| Formula | Symmetry | Case | Functional | Remark | Result |
|---|---|---|---|---|---|
| clean Co(0001) | - | Si atom (in SiH2; bonded to 2 H, and to 3 Co of the surface) of the adsorbed product of the step SiH2Cl* → SiH2* + Cl* (earlier: SiH2Cl2 dissociates at its bond to Cl), surface concentration Γ = 1.19 nm⁻² | PBEsol ΔSCF on r2SCAN+rVV10 geometries | not checked against measurements; the product may have lower forms | vacuum-referenced Si 2p3/2 binding-energy shift (work function of the adsorbate-free surface added) vs. gas-phase SiH₂Cl₂ (Si bonded to 2 H and 2 Cl) -4.28 eV |
| am-Ga₂O₃ | - | O atom (bonded to 3 Ga at 1.84 to 2.00 Å), undefected host, quenched structure no. 7 | HSE06 on r2SCAN geometries | such values missed their lab check; a learned potential made the glass | ¹⁷O quadrupole coupling constant (C_Q) 6.22 MHz |
| Si(110) with all other surface sites terminated by H | - | reaction SnH3* + H* → SnH2* + H2(g) (elimination from an adsorbed fragment; the group's H leaves with the other site's H) at two bonded surface atoms (Si-SnH3 and Si-H), simulation cell of area 1.25 nm² | transition-state theory on rev-vdW-DF2//r2SCAN+rVV10 | not checked against measurements | base-10 logarithm of the rate constant in s⁻¹ for crossing the activation barrier at 400 °C 0.8; base-10 logarithm of the rate constant in s⁻¹ for crossing the activation barrier at 600 °C 3.7; base-10 logarithm of the rate constant in s⁻¹ for crossing the activation barrier at 800 °C 5.5; base-10 logarithm of the rate constant in s⁻¹ for crossing the activation barrier at 1000 °C 6.8 |
| TiSi₂O₆ in non-crystalline form | - | reaction Si-O + H2O → Si-OH + H-O of one molecule with one Si-O bond, attack on Si bonded to 4 O, cleaving one typical 1.61 Å bond to O that bridges 2 Si at 155° | r2SCAN on r2SCAN+rVV10 geometries | barely checked against measurements; a learned potential made the glass; other bonds change too; probably about 0.2 eV too low, to judge by coupled cluster on molecules; the search is unsure in glasses with a metal; includes the molecule's move from another atom, where it may react more easily | activation energy E_a from the lowest-energy pre-reaction state at the bond 1.75 eV |
| Al1 N1 | No. 186 | ordered substitutional alloy with Te occupying 1/8 of the N sites, wurtzite-type, uncharged Al₈N₇Te cell in space group P3m1, [0001] tensile loading with all other stresses relaxed to zero | DFT (r2SCAN) | - | Cauchy stress at 1% tensile strain 3.21 GPa; Cauchy stress at 2.5% tensile strain 7.87 GPa; Cauchy stress at 5% tensile strain 15.0 GPa; Cauchy stress at 6.2% tensile strain 18.0 GPa; Cauchy stress at 7.5% tensile strain 20.7 GPa; Cauchy stress at 8.8% tensile strain 22.3 GPa |
| wurtzite GaN | No. 186 | Ptᵢ defect, charge +1, spin 1/2, about C1 symmetry, nucleus: Pt with 3 N at 1.95 to 2.45 Å and 5 Ga at 2.23 to 2.67 Å, part of the defect and with the most spin | hybrid DFT (HSE06) | transition-metal guests' couplings missed their lab check; much of the isotropic part may be the PAW potential's error; the orbital term is left out, and may be large | ¹⁹⁵Pt principal hyperfine coupling constant (smallest in magnitude) -218 MHz; ¹⁹⁵Pt principal hyperfine coupling constant (second largest in magnitude) -475 MHz; largest-magnitude principal value of the ¹⁹⁵Pt hyperfine tensor -877 MHz; core-polarisation contribution to the ¹⁹⁵Pt Fermi-contact hyperfine constant -670 MHz |
| amorphous gallium zinc oxide with an atomic Ga:Zn ratio of 1:5 | - | O atom (bonded to 4 Zn; 3.72 Å from the defect) at interstitial H (charge +1; as a hydroxyl; nearest metals Zn at 2.4 Å, Ga at 2.5 Å, Zn at 2.6 Å, Zn at 2.6 Å and Zn at 2.8 Å) | DFT (r2SCAN) | such values missed their lab check; a learned potential made the glass; includes a lasting rearrangement of the glass; the sign means little, as η is near 1 | ¹⁷O quadrupole coupling constant (C_Q) 3.18 MHz; asymmetry parameter η of the electric field gradient tensor 0.97 |
| amorphous InGaZn₄O₇ capped with amorphous Al₂O₃ | - | Zn atom (bonded to 4 O at 1.98 to 2.22 Å; 2.5 Å from the defect's centre; 1.2 Å into the amorphous Al2O3 from the interface) at N on O's site with added H (charge +5; spin moment 1 μB; 1.1 Å into the amorphous InGaZn4O7 from the interface) in a stack | PBEsol ΔSCF on HSE06 geometries | atoms' shifts narrowly missed their lab check; one small model of the interface; includes a wider rearrangement of the stack; atoms move off their sites; includes this model's interface dipole | initial-state Zn 2p CLS vs. the mean line of the defect-free a-InGaZn₄O₇ interior 1.59 eV; final-state relaxation component of the zinc 2p photoemission shift from the average line inside the amorphous InGaZn₄O₇ before the defect is introduced 0.35 eV |
| cation-codoped polar orthorhombic Hf₀.₅Zr₀.₅O₂ containing La (12.5% of cation sites) and Mo (6.25% of cation sites) | - | stress-free, single Hf₁₃Zr₁₃La₄Mo₂O₆₄ special quasirandom structure, collective polarization reversal through the Pbcm intermediate with oxygen crossing the cation planes | DFT (LDA) | the same calculation in r2SCAN+rVV10 missed its lab check; real films switch at far lower fields | intrinsic switching field from the maximum slope of the energy path, forward 17.1 MV/cm; ideal coercive field from the steepest point of the switching energy profile, backward 19.9 MV/cm |
| dissociation of adsorbed HCOOH into adsorbed HCOO and H on Ru(101̄5) with 1.8 preadsorbed ethylbenzene molecules per nm² | - | 1.69 nm² cell, PhEt: ethylbenzene | RPBE//rev-vdW-DF2 | - | reverse E_a relative to isolated adsorbed products 2.32 eV |
| an O vacancy with added S near the interface of amorphous Al2O3 on amorphous In3GaZn2O8 | - | 0.4 Å into the amorphous Al2O3 from interface 1 | TASK | one site in one model; shallow levels aren't counted; the passivant doesn't stay bonded at the defect; a more oxidized form may be more stable; its depth differs with its charge | equilibrium trap charge state with E_F at E_v of a-In₃GaZn₂O₈ 6 e |
| YCoGe2 | Cmcm | (010) top surface, current along [001], single crystal with fully diffuse surfaces | r2SCAN + a Boltzmann size-effect model | not checked against measurements; its bulk resistivity comes from a calculation that missed its lab check | 295 K resistivity of a square nanowire, 5 nm × 5 nm cross-section 26.1 μΩ·cm; 295 K resistivity of a square nanowire, 10 nm × 10 nm cross-section 20.2 μΩ·cm; 295 K resistivity of a square nanowire, 20 nm × 20 nm cross-section 17.1 μΩ·cm |
| amorphous In-Ga-Zn oxide (In:Ga:Zn = 2:1:3) | - | defect-free | r2SCAN ΔSCF | such values missed their lab check; a learned potential made the glass | Δ⟨E_B(O 1s) − E_B(Ga 2p)⟩ relative to crystalline β-Ga₂O₃, mean of 7 quenched samples -0.36 eV; lowest of 7 quenched samples, change in the mean E_B(O 1s) − E_B(Ga 2p) relative to crystalline β-Ga₂O₃ -0.56 eV; maximum over 7 quenched samples of the change in the average O 1s minus Ga 2p binding-energy separation relative to crystalline β-Ga₂O₃ -0.22 eV; sample-to-sample variation (1σ) of the shift in the average O 1s minus Ga 2p binding-energy separation for 7 quenched samples 0.13 eV; sample-minus-crystalline In₂O₃ shift in the mean O 1s − In 3d binding-energy difference, averaged over 7 quenched samples 0.05 eV; shift in mean E_B(O 1s) − E_B(In 3d) with respect to crystalline In₂O₃, lowest of 7 quenched samples -0.07 eV |
| P1 Ta1 | No. 109 | freestanding 0.57 nm thick membrane with (001) surface orientation, made, non-symmetric slab, 4 layers of atoms, tantalum-terminated upper face decorated with ordered fluorine adatoms (9 nm⁻²), at 300 K, current parallel to the less resistive <100> axis in the film plane | PBEsol + non-self-consistent spin-orbit coupling on rescaled r2SCAN geometries | not checked against measurements | ballistic Landauer conductance per width 5.68 G₀/nm; Sharvin conductance per unit area 0.776 ×10¹⁵ S/m²; ballistic conductance per unit area relative to bulk 21.7; σ/σ_bulk in the constant relaxation time approximation with τ = τ_bulk 22.3 |
| quartz (SiO₂) | No. 154 | Os(Si) defect, charge -1, spin 3/2, about C2 symmetry, nucleus: Si with 4 O at 1.60 to 1.62 Å, 3.03 Å from the atom with the most spin, mean of 2 alike | r2SCAN on HSE06 geometries | - | spin density integrated over the atom's Voronoi cell 0.008 electrons |
| CH2OH adsorbed on Rh(111) precovered with 3.0 PF3 per nm² | - | 1.01 nm² cell | rev-vdW-DF2 | - | q_Bader(ads) -0.03 e; work-function difference between the surface with and without the adsorbate -0.32 eV; highest harmonic vibrational frequency of the adsorbate 3543 cm⁻¹ |